Calculated properties

- amorphous HfO2 with 6.7 OH per 100 Å² of surface, 3-hexyne adsorbed, 1.19 nm² surface unit cell: r2SCAN+rVV10 (remark: one patch of a glass that a learned potential made) shortest distance from the molecule's C to the surface's Hf 2.91 Å, net Bader charge of the adsorbed molecule 0.02 e